Computed values

1. Bi2Ni4Sb2Ti3 (I-42m): r²SCAN strongest Raman line 250 cm-1, strongest Raman line percent of area 26, strongest Raman line efficiency 2700 ×10⁻⁹ per cm per sr, total Raman efficiency 10000 ×10⁻⁹ per cm per sr, mean electronic permittivity 21.51
2. AgCaSb (Pnma), valence-band holes: HSE06 + spin-orbit coupling highest power factor over relaxation time (300 K) 1.9 ×10¹⁰ W/(m K² s), highest power factor over relaxation time (600 K) 6.8 ×10¹⁰ W/(m K² s), highest power factor over relaxation time (900 K) 14 ×10¹⁰ W/(m K² s)
3. GeLi2S4Zn (Pc), n-type carriers: r2SCAN + spin-orbit coupling Seebeck coefficient at 600 K (doping 1e+18 per cm³) -712 μV/K, Seebeck coefficient at 600 K (doping 1e+19 per cm³) -514 μV/K, Seebeck coefficient at 600 K (doping 1e+20 per cm³) -316 μV/K, Seebeck coefficient at 600 K (doping 1e+21 per cm³) -121 μV/K
4. CrMn5O8 (C2/m): r2SCAN+U energy above hull 12 meV/atom, density 4.85 g/cm³
5. Au2P3 (C2/m), holes: r2SCAN + spin-orbit coupling (remark: The undoped crystal's own electrons and holes change the coefficient by 10 μV/K or more up to 10²⁰ per cm³ at 300 K, up to 10²⁰ at 600 K and up to 10²⁰ at 900 K, and the second set's often at heavier doping and lower temperature too. Those values hang on the overlap, and on giving electrons and holes the same relaxation time. r2SCAN can close a real gap. HSE06 gives these bands no gap) Seebeck coefficient at 900 K (doping 1e+18 per cm³) 10 μV/K, Seebeck coefficient at 900 K (doping 1e+19 per cm³) 15 μV/K, Seebeck coefficient at 900 K (doping 1e+20 per cm³) 56 μV/K, Seebeck coefficient at 900 K (doping 1e+21 per cm³) 63 μV/K
6. LaPdAu4 (P-6m2): PBEsol + spin-orbit coupling superconducting temperature at other mu star (0.10) 0.28 K, superconducting temperature at other mu star (0.16) 0.00 K
7. Bi2MnF12 (P1): r2SCAN+U mean on site force constant (Bi) 379 N/m, mean on site force constant (Mn) 592 N/m, mean on site force constant (F) 132 N/m
8. SmSI (R-3m), at 600 K: r2SCAN+rVV10 cubic forces at classical thermal displacements percent of harmonic 26, four phonon percent of heat carrying phonons scattering 14, tunnelling percent of conductivity 8